Task: estimate the DFT-HSE06 result for a vacancy of Mo in free-standing monolayer MoSSe (Janus 2H) (remark: such sites, shapes and spins missed their lab check).
Answer: total spin magnetization for charge state 0 0.0 Bohr magnetons and total spin magnetization for charge state -1 1 Bohr magnetons